When gaseous Mn(CO)3 (name: tricarbonylmanganese) is calculated with PBE0-D3(BJ)//ωB97X-D3(BJ), the adiabatic ionization energy (AIE) is 6.68 eV.
We ran CCSD(T)//ωB97X-D3(BJ) on gaseous AlCl2(NSi2H6) (name: dichloro(disilylamido)aluminium) (remark: not checked against measurements) and found that its adiabatic ionization energy (AIE) is 9.56 eV, its electron affinity E(optimized neutral) − E(optimized anion) is 1.19 eV and its vertical electron detachment energy of the anion is 2.51 eV.
When gaseous ReO2F2 (name: difluorodioxorhenium) is calculated with ωB97M-V//ωB97X-D3(BJ) (remark: not checked against measurements), the adiabatic ionization energy (AIE) is 9.46 eV, the E(neutral) − E(anion) with both at the neutral equilibrium geometry is 2.22 eV, the electron affinity E(optimized neutral) − E(optimized anion) is 2.74 eV and the vertical electron detachment energy of the anion is 3.65 eV.
When gaseous IrI3 (name: iridium triiodide) is calculated with r²SCAN-D4//ωB97X-D3(BJ) (remark: not checked against measurements; a ground state's spin is unsure), the adiabatic ionization energy (AIE) is 7.69 eV and the electron affinity E(optimized neutral) − E(optimized anion) is 3.47 eV.
When gaseous nPrCOOH (name: butyric acid) is calculated with PBE0-D3(BJ)//ωB97X-D3(BJ) (remark: not checked against measurements), the adiabatic ionisation potential (AIP) for forming the rearranged cation is 9.15 eV.
When gaseous [Al(NMe2)3]2 (name: tris(dimethylamido)aluminium dimer) is calculated with r²SCAN-D4//ωB97X-D3(BJ) (remark: not checked against measurements), the adiabatic ionisation potential (AIP) for forming the rearranged cation is 6.56 eV.
When gaseous AlMeEt (name: ethyl(methyl)aluminium) is calculated with PBE0-D3(BJ)//ωB97X-D3(BJ), the adiabatic ionization energy (AIE) is 6.14 eV.
When gaseous SnCl(NMe2) (name: chloro(dimethylamido)tin) is calculated with r²SCAN-D4//ωB97X-D3(BJ) (remark: not checked against measurements; a structure keeps a stray imaginary mode), the adiabatic ionization energy (AIE) is 7.73 eV.
We ran PBE0-D3(BJ)//ωB97X-D3(BJ) on gaseous SiHClI (name: chloroiodosilyl radical) and found that its adiabatic ionization energy (AIE) is 7.65 eV.
When gaseous PtMe2(OH) (name: hydroxodimethylplatinum) is calculated with ωB97M-V//ωB97X-D3(BJ) (remark: not checked against measurements), the adiabatic ionization energy (AIE) is 7.90 eV.
We ran B2GP-PLYP-D3(BJ)//ωB97X-D3(BJ) on gaseous WClBr2 (name: dibromochlorotungsten) (remark: not checked against measurements; a ground state's spin is unsure) and found that its adiabatic ionization energy (AIE) is 7.91 eV.
We ran PBE0-D3(BJ)//ωB97X-D3(BJ) on gaseous GaBr3 (name: gallium tribromide) (remark: not checked against measurements) and found that its adiabatic ionization energy (AIE) is 10.21 eV, its E(neutral) − E(anion) with both at the neutral equilibrium geometry is 0.83 eV, its electron affinity E(optimized neutral) − E(optimized anion) is 2.06 eV and its vertical electron detachment energy of the anion is 3.16 eV.
When gaseous C2F3 (name: trifluorovinyl radical) is calculated with CCSD(T)//ωB97X-D3(BJ) (remark: a ground state's spin is unsure), the adiabatic ionization energy (AIE) is 10.11 eV.
We ran CCSD(T)//ωB97X-D3(BJ) on gaseous AsMe2 (name: dimethylarsenic) and found that its adiabatic ionization energy (AIE) is 7.86 eV.
We ran r²SCAN-D4//ωB97X-D3(BJ) on gaseous ScF (name: scandium monofluoride) and found that its adiabatic ionization energy (AIE) is 6.48 eV.
When gaseous TiF2(NH2) (name: amidodifluorotitanium) is calculated with CCSD(T)//ωB97X-D3(BJ) (remark: not checked against measurements), the adiabatic ionization energy (AIE) is 8.11 eV and the E(neutral) − E(anion) with both at the neutral equilibrium geometry is 0.49 eV.
We ran B2GP-PLYP-D3(BJ)//ωB97X-D3(BJ) on gaseous CuFCl (name: chlorofluorocopper) (remark: not checked against measurements; a ground state's spin is unsure) and found that its adiabatic ionization energy (AIE) is 11.67 eV.
We ran ωB97M-V//ωB97X-D3(BJ) on gaseous Si(allyl)Cl2 (name: (allyl)dichlorosilicon) (remark: not checked against measurements) and found that its adiabatic ionization energy (AIE) is 6.86 eV.
When gaseous BHBr (name: bromohydridoboron) is calculated with r²SCAN-D4//ωB97X-D3(BJ), the adiabatic ionization energy (AIE) is 7.65 eV.
We ran ωB97M-V//ωB97X-D3(BJ) on gaseous AsI3 (name: arsenic triiodide) (remark: not checked against measurements) and found that its adiabatic ionization energy (AIE) is 8.96 eV and its electron affinity E(optimized neutral) − E(optimized anion) is 2.24 eV.
When gaseous AlClI (name: chloroiodoaluminium) is calculated with CCSD(T)//ωB97X-D3(BJ), the adiabatic ionization energy (AIE) is 7.45 eV.
When gaseous RhO3 (name: rhodium trioxide) is calculated with CCSD(T)//ωB97X-D3(BJ) (remark: not checked against measurements; a ground state's spin is unsure), the adiabatic ionization energy (AIE) is 11.51 eV.
We ran ωB97M-V//ωB97X-D3(BJ) on gaseous CdMe2 (name: dimethylcadmium) (remark: not checked against measurements) and found that its adiabatic ionization energy (AIE) is 8.64 eV.
When gaseous Rh(NO) (name: nitrosylrhodium) is calculated with B2GP-PLYP-D3(BJ)//ωB97X-D3(BJ) (remark: not checked against measurements), the adiabatic ionization energy (AIE) is 8.29 eV and the E(neutral) − E(anion) with both at the neutral equilibrium geometry is 0.80 eV.
We ran ωB97M-V//ωB97X-D3(BJ) on gaseous MoCl(NEt2) (name: chloro(diethylamido)molybdenum) (remark: not checked against measurements) and found that its adiabatic ionisation potential (AIP) for forming the rearranged cation is 6.61 eV.
When gaseous In(CH2tBu)Cl (name: chloro(neopentyl)indium) is calculated with ωB97M-V//ωB97X-D3(BJ) (remark: not checked against measurements), the adiabatic ionization energy (AIE) is 6.53 eV.
We ran ωB97M-V//ωB97X-D3(BJ) on gaseous Ir(thf) (name: (tetrahydrofuran)iridium) (remark: not checked against measurements; a ground state's spin is unsure) and found that its adiabatic ionisation potential (AIP) for forming the rearranged cation is 5.32 eV.
We ran PBE0-D3(BJ)//ωB97X-D3(BJ) on gaseous GeClI (name: chloroiodogermylene) (remark: not checked against measurements) and found that its adiabatic ionization energy (AIE) is 9.34 eV and its electron affinity E(optimized neutral) − E(optimized anion) is 1.71 eV.
When gaseous AlF2I (name: difluoroiodoaluminium) is calculated with r²SCAN-D4//ωB97X-D3(BJ), the adiabatic ionization energy (AIE) is 10.17 eV.
We ran ωB97M-V//ωB97X-D3(BJ) on gaseous Sb(iPr)Cl (name: chloro(isopropyl)antimony) (remark: not checked against measurements) and found that its adiabatic ionization energy (AIE) is 7.69 eV.
We ran ωB97M-V//ωB97X-D3(BJ) on gaseous Ru(SiH3)(CO) (name: carbonyl(silyl)ruthenium) (remark: not checked against measurements) and found that its adiabatic ionisation potential (AIP) for forming the rearranged cation is 7.04 eV.
When gaseous SiHCl2I (name: dichloroiodosilane) is calculated with r²SCAN-D4//ωB97X-D3(BJ), the adiabatic ionization energy (AIE) is 9.63 eV.